compound & space group & theory & net moment [μB per atom] \\
\hline
Zn3(BO3)2 (trizinc diborate) & C2 & r2SCAN+U & 0.0 \\
LiH4BO4 (lithium tetrahydroxyborate) & C2 & r2SCAN+rVV10 & 0.0 \\
LuPtAl & Pnma & r²SCAN & 0.0 \\
low cristobalite (silicon dioxide) & - & GGA-PBE & 0.0 \\
BaMoO3 & C2/c & r2SCAN+U & 0.0 \\
Na2Li2Si3O8 & I-4 & r²SCAN & 0.0 \\
NaCrCl3 & Pnma & r2SCAN+rVV10 & 0.8 \\
Gd2ScSi2 & P4/mbm & r²SCAN & 0.0 \\
LiSrN3 & C2/m & GGA-PBE & 0.0 \\
Ba2TiSnO6 & Fm-3m & HSEsol & 0.0 \\
Ag2IrCl6 & R-3 & r2SCAN+rVV10 & 0.1 \\
Sr2TiO4 (distrontium titanate) & P21/c & r2SCANh & 0.0 \\
ZrOsB & Pmma & r²SCAN & 0.0 \\
Rb4Na2Pd3H6 & I4/mmm & r²SCAN & 0.0 \\
scheelite-type barium molybdate(VI) & - & r2SCAN+rVV10 & 0.0 \\
chalcopyrite ZnSnP2 & I-42d & GGA-PBE & 0.0 \\
Cs3Pd3Tl4 & P3m1 & r²SCAN & 0.0 \\
TlAg(NO2)2 & C2/m & r²SCAN & 0.0 \\
MoSiO4 & C2/m & r²SCAN & 0.0 \\
BaNb2O6 (barium metaniobate) & P4/mmm & r²SCAN & 0.0 \\
Bi2O3 & C2 & r2SCAN+D4 & 0.0 \\
Mg2PdIn & Fm-3m & GGA-PBE & 0.0 \\
LiLaOSe & P4/nmm & r2SCANh & 0.0 \\
K2LiInAs2 & Ibam & HSEsol & 0.0 \\